Calculations on a neutral Fr interstitial (Fr(i)) in Fr2Ni3S4 in No. 69 (36-atom cell, from the pure elements) with HSE06 (remark: doubtful: it includes the strain energy of another functional's geometry) yield a formation enthalpy of 2.3 eV.

Calculations on a neutral vacancy on the Hg sublattice (VHg) (site 3 of 3) in Cd2Hg3STe4 in No. 8 (30-atom cell, from the pure elements) with HSE06 (remark: doubtful: it includes the strain energy of another functional's geometry) yield a formation enthalpy of 2.2 eV.